HSE06 run on tetragonal MnPt₇Ge₂ (100) surface [I4/mmm], film 3.9 angstroms in thickness finished: spin polarization around the Fermi energy = -7.29 %, max. atomic spin moment ms = 4.453 Bohr magnetons
PBEsol run on cubic Co₈N (111) surface [Fm3̄m], film 4.1 angstroms in thickness (remark: doubtful) finished: spin polarization around the Fermi energy = -26.45 %